## bare Al(111) surface, surface Al atom (bonded to H and 9 Al; 0.2 Å above the adsorbate-free surface's top heavy atom) beside the adsorbed product of the step NH2* → NH* + H* (earlier: NH2 is adsorbed alone), coverage 0.91 per nm²
PBEsol ΔSCF on r2SCAN+rVV10 geometries results
remark: its lab check passed, but had no case like this; the product may have lower forms
binding energy of the Al 2p3/2 photoemission line (zero at the Fermi level, calibrated using one measured line): 72.48 eV
Al 2p3/2 binding energy shift relative to the substrate peak: -0.16 eV

## hydroxyl-covered (0001) face of alpha-Al2O3 bearing 15.3 bridged OH groups per square nanometre, surface Al atom (bonded to 5 O; 1.4 Å below the adsorbate-free surface's top heavy atom) beside intact adsorbed WOCl4, coverage 0.73 per nm²
PBEsol ΔSCF on r2SCAN+rVV10 geometries results
remark: its lab check passed, but had no case like this; its calibration, in a metal, may not carry over; a bond of the surface opens
Al 2p3/2 BE (vs. E_vac of the adsorbate-free surface, one-point calibration to experiment): 77.74 eV